Simulation summary

compound; space group; system; functional; remark; result; measured
fluorinated (-111) surface of monoclinic ZrO2 with 18.0 F atoms per nm²; -; ligand transfer F* + HBr → Br* + HF, which hands Br to a top Zr atom (originally bonded to 5 F and 3 O), 1.33 nm² cell; rev-vdW-DF2//r²SCAN+rVV10; "r2SCAN+rVV10 missed its lab check on barriers; no saddle was found; the ligand ends on another atom; the starting site has a lower form; the surface is metastable, as it has a lower form"; energy barrier from the adsorbed state 0.64 eV; -
Ru/W(110) (single adatom, 3% biaxial compression); -; -; DFT-PBEsol; the same calculation in r2SCAN+rVV10 missed its lab check on metal adatoms; adatom binding energy relative to the free atom (negative = bound) -7.507 eV; -
amorphous SiO2 surface bearing 4.1 OH groups per nm²; -; "bis(acetylacetonato)dicarbonylruthenium adsorbed on a full inhibitor layer of acetic acid (bound by AcOH + OH* → C2H3O2* + H2O; 3.4 per nm²), 1.45 nm² cell, gas at 10 Pa"; transition-state theory on ωB97M-V//r²SCAN+rVV10; "not checked against measurements; crowded by its periodic images; one patch of a glass that a learned potential made; the slab has a lower form; with estimated vibrations"; log10 of the fractional coverage of physisorbed or chemisorbed intact molecules in equilibrium with the gas at 250 °C, not counting reactions -4.2; -
T-phase (P42/nmc) Hf0.5Zr0.5O2 (101) film with 6 layers of metal ions and vacuum on both sides; -; indexed on a 3.6 × 3.6 × 5.2 Å cell, Hf and Zr in alternate planes, 1×2 cell, bare; r²SCAN+rVV10; "the same calculation in HSE06 missed its lab check; the k-mesh can miss a band edge"; "ionisation potential from the bulk valence band maximum at the higher-vacuum-level face 7.58 eV; depth of the bulk valence band maximum below the lower of the two surface vacuum levels 7.55 eV"; -
B19 AuCd; -; r2SCAN structure, axes b < a < c; r²SCAN + spin-orbit coupling; -; Fermi velocity averaged over the Fermi surface 14.6 ×10⁵ m/s; -
wurtzite GaN; P63mc; Ca on Ga's site; DD-RSH-CAM; "a lower state may be missing; this method missed its lab check"; "transition level ε(0/+1) measured from the VBM 0.59 eV; transition level ε(0/+1) measured down from the CBM 3.05 eV; transition level ε(-1/0) measured from the VBM 0.86 eV; transition level ε(-1/0) measured down from the CBM 2.77 eV"; GaN (P63mc): defect level above the valence band 169 meV, or 0.169 eV (for Ca, acceptor, ion-implanted, approximate)
single Cu adatom at an Ge-substituted B-type step of Cu(111), with every second edge atom replaced by Ge; -; -; transition-state theory on r²SCAN+rVV10; "this method missed its lab check on barriers; the added element's arrangement is assumed"; "hopping rate per path for step descent at 25 °C 90000 s⁻¹; hopping rate per path for step descent at 100 °C 2.7e+06 s⁻¹; hopping rate per path for step descent at 250 °C 1.4e+08 s⁻¹; hopping rate per path for step descent at 400 °C 1.2e+09 s⁻¹"; -
gas-phase dissociative ionization e⁻ + EtCHO → C2H5⁺ + HCO + 2 e⁻; -; parent molecule: propanal; r²SCAN-D4//ωB97X-D3(BJ); -; thermochemical threshold at 0 K 11.55 eV; -
gaseous Ga(SH)⁻; -; doublet, anion of: (sulfanyl)gallium; ωB97X-D3(BJ); -; Ga–S interatomic distance 2.391 Å; -
2H-WSe2; P63/mmc; N on Se's site next to interstitial H, 2H polytype, at the measured lattice, charge 0, C3v symmetry, local vibrational mode: the 3rd highest of 5; RPBE; -; harmonic vibrational frequency 574 cm⁻¹; -
diamond cubic Si; Fd-3m; interstitial Nb, charge +1, spin 1, about C3v symmetry, nucleus: Nb with 10 Si at 2.44 to 2.81 Å, part of the defect and with the most spin; DD-PBE0 on HSE06 geometries; "not checked against measurements; sensitive to the k-mesh"; ⁹³Nb quadrupolar coupling constant (CQ) 21.4 MHz; -
the reaction SiHI2* → SiHI* + I* on Ru/Si-terminated CsCl-type RuSi(110); -; -; RPBE//rev-vdW-DF2; -; forward barrier Ea,fwd, referenced to the adsorbed reactant 0.40 eV; -